1. hydroxyl-terminated wurtzite ZnO(0001) with bridging OH at a surface density of 5.6 nm⁻², Sn atom (in C3H10NOSn; bonded to O, C and N, and to 2 O of the surface) of the adsorbed product of the step O-SnMe(NMe2)2* + H2O → O-SnMe(NMe2)(OH)* + HNMe2 (earlier: SnMe(NMe2)3 binds at O-H and loses NMe2 as HNMe2), coverage 0.92 per nm²: PBEsol ΔSCF on r2SCAN+rVV10 geometries (remark: not checked against measurements; the slab has an unscreened polarization field; the product may have lower forms) core-level Sn 3d5/2 binding-energy shift (relative to Sn bonded to 3 N and C in gaseous SnMe(NMe2)3) -2.02 eV
2. hydroxylated rutile SnO2(110), 4.7 OH_t and 4.7 OH_b per nm², Sn atom (in C4H12N2Sn; bonded to 2 N, and to 2 O of the surface) of the adsorbed product of the step O-H* + O-Sn(NMe2)3* → (O)2Sn(NMe2)2* + HNMe2 (earlier: Sn(NMe2)4 binds at O-H and loses NMe2 as HNMe2), coverage 0.78 per nm²: HSE06 ΔSCF on r2SCAN+rVV10 geometries (remark: its lab check passed, but had no case like this; the product may have lower forms) XPS chemical shift of Sn 3d5/2 from the substrate component 0.15 eV